{"compound": "Hf₄C₂PS", "space_group": "P-6m2, hexagonal", "method": "r²SCAN", "ρλ figure of merit along the worst transport axis [×10⁻¹⁶ Ω m²]": 38.4}
{"compound": "Ca₂Pd₄AgAs₃", "space_group": "P-4m2, tetragonal", "method": "r²SCAN", "ρλ figure of merit along the worst transport axis [×10⁻¹⁶ Ω m²]": 16.9}